DFT results

Task: estimate the DFT-r2SCAN result for an O atom (bonded to 2 In and 1 Ga at 1.80 to 2.14 Å) in InGaZnO4 (amorphous, quench rate = 270 K/ps) (defect-free, quenched sample 4) (remark: such values missed their lab check; a learned potential made the glass).
Answer: C_Q(¹⁷O) 5.60 MHz and asymmetry parameter η of the electric field gradient tensor 0.13